Simulation summary

Q: What does r²SCAN+U shifted to the HSE06 gap give for the sodium nickel palladium fluoride Na2NiPdF8 (space group Cmmm, #65)?
A: The theoretical onset above band gap is 0.07 eV, the onset of direct absorption at 10 per μm is 4.07 eV, the direct absorption at 589 nm is 0.00 per μm and the efficiency of an ideal solar cell 0.5 μm thick by direct absorption is 8.9 %.

Q: What does DFT (r2SCAN) give for the palladium hafnium antimonide Pd2HfSb (space group P4/mmm, #123)?
A: The energy of formation is -0.6 eV/atom.